Computed values

MnSO₄·H₂O [C2/c]
functional: HSE06
calculated E_g (direct): 5.70 eV

CsLa(SeO₄)₂ [P-3]
functional: HSE06
calculated E_g (direct): 6.22 eV
calculated band gap with SOC: 6.20 eV

Ga2AsS4 [P4/nnc]
functional: HSE06
calculated E_g (direct): 2.96 eV
calculated band gap with SOC: 2.80 eV

NaCr3O8 [C2/m]
functional: HSE06
calculated E_g (direct): 3.23 eV